{"compound": "BiCuGdO4", "space_group": "I4mm", "method": "r2SCAN+U+rVV10", "magnitude of the Bi quadrupole coupling constant [MHz]": 113, "highest nuclear quadrupole resonance frequency of bismuth [MHz]": 18.9, "Vzz at the Cu nucleus [×10²¹ V/m²]": -4.25, "electric field gradient asymmetry η at the copper nucleus": 0.00, "magnitude of the Cu quadrupole coupling constant [MHz]": 22.6, "highest nuclear quadrupole resonance frequency of copper [MHz]": 11.3}
{"compound": "Y3N2S", "space_group": "P-3m1", "method": "r2SCAN", "magnitude of the S quadrupole coupling constant [MHz]": 3.75, "highest nuclear quadrupole resonance frequency of sulfur [MHz]": 1.88}
{"compound": "Zr3PtAl3Ge2", "space_group": "P-62m", "method": "r2SCAN", "magnitude of the Al quadrupole coupling constant [MHz]": 6.24, "highest nuclear quadrupole resonance frequency of aluminum [MHz]": 1.87, "Vzz at the Ge nucleus [×10²¹ V/m²]": -6.32, "electric field gradient asymmetry η at the germanium nucleus": 0.00, "magnitude of the Ge quadrupole coupling constant [MHz]": 30.0, "highest nuclear quadrupole resonance frequency of germanium [MHz]": 4.99}
{"compound": "KLiThTe3", "space_group": "P21/m", "method": "r2SCAN+rVV10", "magnitude of the Li quadrupole coupling constant [MHz]": 0.034, "highest nuclear quadrupole resonance frequency of lithium [MHz]": 0.019, "Vzz at the Th nucleus [×10²¹ V/m²]": 6.88, "electric field gradient asymmetry η at the thorium nucleus": 0.68, "magnitude of the Th quadrupole coupling constant [MHz]": 517, "highest nuclear quadrupole resonance frequency of thorium [MHz]": 144}
{"compound": "C14H12ClNO2", "space_group": "P-1", "method": "r2SCAN+rVV10", "magnitude of the Cl quadrupole coupling constant [MHz]": 68.1, "highest nuclear quadrupole resonance frequency of chlorine [MHz]": 34.1}
{"compound": "Cu2GaInSe2Te2", "space_group": "C2", "method": "r2SCAN+rVV10", "magnitude of the Ga quadrupole coupling constant [MHz]": 5.81, "highest nuclear quadrupole resonance frequency of gallium [MHz]": 2.90, "Vzz at the Te nucleus [×10²¹ V/m²]": -26.1, "electric field gradient asymmetry η at the tellurium nucleus": 0.80, "Vzz at the Se nucleus [×10²¹ V/m²]": -16.3, "electric field gradient asymmetry η at the selenium nucleus": 0.57}
{"compound": "AlLaPd4Zn2", "space_group": "R-3m", "method": "r2SCAN", "magnitude of the Zn quadrupole coupling constant [MHz]": 10.5, "highest nuclear quadrupole resonance frequency of zinc [MHz]": 3.15, "Vzz at the Al nucleus [×10²¹ V/m²]": 0.25, "electric field gradient asymmetry η at the aluminum nucleus": 0.00, "magnitude of the Al quadrupole coupling constant [MHz]": 0.870, "highest nuclear quadrupole resonance frequency of aluminum [MHz]": 0.261}
{"compound": "SrIn4Ge2", "space_group": "Cmmm", "method": "r2SCAN", "magnitude of the Ge quadrupole coupling constant [MHz]": 18.2, "highest nuclear quadrupole resonance frequency of germanium [MHz]": 3.03}
{"compound": "CsLuO7P2", "space_group": "P21/c", "method": "r2SCAN", "magnitude of the Lu quadrupole coupling constant [MHz]": 457, "highest nuclear quadrupole resonance frequency of lutetium [MHz]": 97.4}
{"compound": "Cu4GaScTiZn", "space_group": "P4/mmm", "method": "r2SCAN", "magnitude of the Ga quadrupole coupling constant [MHz]": 1.63, "highest nuclear quadrupole resonance frequency of gallium [MHz]": 0.815}
{"compound": "SrCaZn4", "space_group": "Imm2", "method": "r2SCAN", "magnitude of the Ca quadrupole coupling constant [MHz]": 0.839, "highest nuclear quadrupole resonance frequency of calcium [MHz]": 0.179}
{"compound": "GeMnOS", "space_group": "Pbca", "method": "r2SCAN", "magnitude of the Ge quadrupole coupling constant [MHz]": 65.5, "highest nuclear quadrupole resonance frequency of germanium [MHz]": 10.8, "Vzz at the O nucleus [×10²¹ V/m²]": -8.74, "electric field gradient asymmetry η at the oxygen nucleus": 0.79, "magnitude of the O quadrupole coupling constant [MHz]": 5.41, "highest nuclear quadrupole resonance frequency of oxygen [MHz]": 1.48}